Computed values

Within r²SCAN, Ca2CoRh3 (space group R-3m) is found to have a density of states within about 0.2 eV of the Fermi energy of 0.857 states/eV per atom, a spin polarization near the Fermi level of -48.12 % and a maximum atom-resolved spin moment of 2.012 μB. Hf3VRh4 (space group I4/mmm) (on the lattice of Nb3VRh4) was studied in PBEsol, where its density of states within about 0.2 eV of the Fermi energy equals 0.945 states/eV per atom and its spin polarization near the Fermi level equals -3.32 %. ZrNb₃Co (space group R3m, no. 160) was studied in LDA, where its density of states within about 0.2 eV of the Fermi energy equals 1.024 states/eV per atom. Within r²SCAN, Cu₂VAlO₄ (space group P3̄m1, no. 164) is found to have a density of states within about 0.2 eV of the Fermi energy of 0.286 states/eV per atom, a spin polarization near the Fermi level of 100 % and a maximum atom-resolved spin moment of 1.783 μB. TlKIn₂O₂ (space group Cm, no. 8) was studied in LAK, where its density of states within about 0.2 eV of the Fermi energy equals 0.082 states/eV per atom. Within HSE06, TiWSe4 (space group P2/m) is found to have a density of states within about 0.2 eV of the Fermi energy of 0.390 states/eV per atom. Within HSE06, SnWS₂Se₂ (space group P3̄m1, no. 164) is found to have a density of states within about 0.2 eV of the Fermi energy of 0.152 states/eV per atom. Hf3Zr3GaBi2 (space group P-62m) (+4.5% biaxial strain in the (11-20) plane) was studied in WC, where its density of states within about 0.2 eV of the Fermi energy equals 0.354 states/eV per atom. Within r²SCAN, TiW₃ (space group Immm, no. 71) is found to have a density of states within about 0.2 eV of the Fermi energy of 0.727 states/eV per atom and a mean carrier speed at the Fermi energy of 4.434 10⁵ m/s. Within r²SCAN, Ta₉Cu (space group Cmmm, no. 65) is found to have a density of states within about 0.2 eV of the Fermi energy of 1.195 states/eV per atom. LaPtGe2 (space group Cmcm) was studied in PBEsol, where its density of states within about 0.2 eV of the Fermi energy equals 0.362 states/eV per atom. Within HISS, BaAgZn₂ (space group R3̄m, no. 166) is found to have a density of states within about 0.2 eV of the Fermi energy of 0.471 states/eV per atom and a mean carrier speed at the Fermi energy of 6.954 10⁵ m/s. Within OFR2, Ti₃HfCN₃ (space group P4/mmm, no. 123) (+1.5% [110] uniaxial strain) is found to have a density of states within about 0.2 eV of the Fermi energy of 0.394 states/eV per atom. Within r²SCAN, Rh₄CuAl₃ (space group R3̄m, no. 166) (-0.5% [11̄00] uniaxial strain) is found to have a density of states within about 0.2 eV of the Fermi energy of 0.345 states/eV per atom, a total energy per atom referenced to zero strain of 0.276 meV per atom and a uniaxial stress σ (positive in tension) of -1.462 GPa. Within r2SCAN+rVV10, Fe₄PtPdNi₂ (space group Cmmm, no. 65) (5 GPa) is found to have a density of states within about 0.2 eV of the Fermi energy of 0.595 states/eV per atom, a spin polarization near the Fermi level of -52.97 %, a maximum atom-resolved spin moment of 3.071 μB and a local orbital moment on the most magnetic species of 0.051 μB. Within rev-vdW-DF2, ZrVW (space group Imma, no. 74) (+1.2% [001] uniaxial strain) is found to have a density of states within about 0.2 eV of the Fermi energy of 1.162 states/eV per atom.